Calculated properties

At the r2SCAN meta-GGA level, GaAl5As6 in C222 shows a calculated band gap of 1.80 eV.

According to DFT (PBEsol), In3Ga2AlAs6 in P-4m2 (remark: doubtful: the gap is so narrow that the bands may be crossed or inverted) has a calculated band gap of 0.09 eV.